Computed values

Q: What does hybrid DFT (HSE06) give for Mg_Al-H_i in theta-aluminum(III) oxide (charge -1, spin 1/2, on the Al site with 6 O at a mean 1.93 Å, about C1 symmetry, nucleus: O with 3 Al at 1.79 to 1.95 Å and 1 Mg at 2.07 Å, 2.3 Å from the atom with the most spin) (remark: this charge is never the stable one)?
A: The smallest-magnitude principal value of the ¹⁷O hyperfine tensor is -24.9 MHz, the ¹⁷O HFC principal value Aii (second largest in magnitude) is -25.0 MHz, the largest-magnitude principal value of the ¹⁷O hyperfine tensor is -41.4 MHz and the core contribution to the ¹⁷O Fermi contact term is 3.78 MHz.

Q: What does hybrid DFT (HSE06) give for C_O-Zr_Hf in monoclinic hafnium(IV) oxide (P2_1/c) (charge -1, spin 1/2, on the O site with 4 Hf at a mean 2.20 Å, about C1 symmetry, nucleus: O with 3 Hf at 2.12 to 2.28 Å and 1 Zr at 2.29 Å, 2.69 Å from the atom with the most spin) (remark: this charge is never the stable one)?
A: The smallest-magnitude principal value of the ¹⁷O hyperfine tensor is -11.6 MHz, the ¹⁷O HFC principal value Aii (second largest in magnitude) is -11.8 MHz, the largest-magnitude principal value of the ¹⁷O hyperfine tensor is -26.8 MHz and the core contribution to the ¹⁷O Fermi contact term is 3.77 MHz.

Q: What does hybrid DFT (HSE06) give for Co on Zr's site in monoclinic ZrO2 (P21/c) (charge -1, spin 2, about C1 symmetry, nucleus: O with 1 Co at 1.95 Å and 2 Zr at 2.08 to 2.14 Å, 1.95 Å from the atom with the most spin)?
A: The smallest-magnitude principal value of the ¹⁷O hyperfine tensor is -10.1 MHz, the ¹⁷O HFC principal value Aii (second largest in magnitude) is -17.5 MHz, the largest-magnitude principal value of the ¹⁷O hyperfine tensor is -24.5 MHz and the core contribution to the ¹⁷O Fermi contact term is 5.41 MHz.